Computed values

HSE06@PBE gives rhombohedral ZnSiN2 (space group R-3m, no. 166) (at 8 GPa) a calculated smallest direct gap of 4.496 eV. WC predicts that wurtzite CdSe (-1% biaxial strain in the (0001) plane) has a calculated smallest direct gap of 0.497 eV. As measured, unstrained CdSe (P63mc) has a band gap of 1.74 eV (300 K). r2SCAN meta-GGA predicts that monoclinic ZnCa2O3 (space group P21/m, no. 11) has a calculated smallest direct gap of 3.830 eV. PBE0 gives orthorhombic CaS3 (space group Aea2, no. 41) (-1.5% biaxial strain in the (001) plane) a calculated smallest direct gap of 2.618 eV. HSE06 hybrid DFT predicts that orthorhombic ordered In0.5Al0.5BP2 (space group Pmm2, no. 25) has a calculated smallest direct gap of 1.208 eV. TASK predicts that rhombohedral ordered In0.5Al0.5P0.25As0.75 (space group R3m, no. 160) (+1.12% shear strain between [1-100] and [11-20]) has a calculated smallest direct gap of 1.914 eV. DFT-LDA gives rhombohedral MgSrSe2 (space group R-3m, no. 166) (+1.5% biaxial strain in the (0001) plane, other dimensions held) a calculated smallest direct gap of 2.094 eV. M06-SX predicts that BaZnO2 (space group Cmcm) (-0.5% biaxial strain in the (001) plane) has a calculated smallest direct gap of 4.223 eV. HISS predicts that trigonal AgC2N3 (space group P3121) (+2.25% shear strain between [0001] and [11-20]) has a calculated smallest direct gap of 5.224 eV. HISS predicts that tetragonal V2ScLuO8 (space group I-4m2, no. 119) has a calculated smallest direct gap of 5.206 eV, a hole mass (harmonic mean over directions) of 4.229 m_e, a shear modulus (Hill average) of 59.43 GPa, a Young's modulus (Hill average) of 158.8 GPa, an elastic constant C11 of 281.5 GPa and an elastic constant C12 of 69.47 GPa. rVV10 predicts that monoclinic InGeS3 (space group C2/m, no. 12) (-2% biaxial strain in the (001) plane) has a calculated smallest direct gap of 0.868 eV. HSE06 hybrid DFT gives monoclinic SnCd2Rb2Te4 (space group C2/m, no. 12) (on the lattice of Cs2Cd2SnTe4) a calculated smallest direct gap of 1.857 eV.